DyCoGa4Si [#123]
functional: r²SCAN
E_f: -0.37 eV atom⁻¹

NiAsP [#198]
functional: r²SCAN
E_f: -0.33 eV atom⁻¹

GaAlWO6 [#113]
functional: r2SCAN+rVV10
E_f: -2.55 eV atom⁻¹

CaIr3P2 [#74]
functional: r²SCAN
E_f: -0.72 eV atom⁻¹

AlOBr [#59]
functional: r2SCAN+rVV10
E_f: -2.38 eV atom⁻¹

LuTe2 [#164]
functional: r2SCAN+rVV10
E_f: -1.09 eV atom⁻¹

Ba2CuHgO4 [P4/mmm]
functional: r²SCAN
E_f: -1.83 eV atom⁻¹

LaYO2Br2 [#99]
functional: r²SCAN
E_f: -3.24 eV atom⁻¹

CsPdSi [P4/nmm]
functional: r2SCAN+rVV10
E_f: -0.34 eV atom⁻¹

BaY2NiO5 [P4/mbm], no spin
functional: r²SCAN
E_f: -3.07 eV atom⁻¹

1T-NbS2
functional: optB86b-vdW
E_f: -1.11 eV atom⁻¹
observed: NbS2 (phase not stated): formation enthalpy -356 kJ/mol (298.15 K)

ThNiC2 [Amm2]
functional: r²SCAN
E_f: -0.32 eV atom⁻¹

Lu2MgNiCd [#38]
functional: r²SCAN
E_f: -0.30 eV atom⁻¹

Ti2Hg2N [#164]
functional: r²SCAN
E_f: -0.90 eV atom⁻¹

3R-CuAlO2
functional: r²SCAN
E_f: -2.30 eV atom⁻¹

Ra2ZnAs2 [#72]
functional: r2SCAN+rVV10
E_f: -1.05 eV atom⁻¹

ThRu2SiP [#107]
functional: PBEsol
E_f: -1.05 eV atom⁻¹

Ac3SbS3 [#161]
functional: r2SCAN+rVV10
E_f: -2.21 eV atom⁻¹

DyZrSb [#139]
functional: r2SCAN+rVV10
E_f: -0.95 eV atom⁻¹

Cs2CdP2O7 [Pnma]
functional: HSE06
E_f: -2.23 eV atom⁻¹

CdUO4 [Cmmm]
functional: r²SCAN
E_f: -2.66 eV atom⁻¹

Sr2Pt2In [#71]
functional: PBE
E_f: -0.78 eV atom⁻¹

ZnBeAlF7 [P21/m]
functional: r²SCAN
E_f: -3.31 eV atom⁻¹

NdRh2Sb2 [#129]
functional: r²SCAN
E_f: -0.88 eV atom⁻¹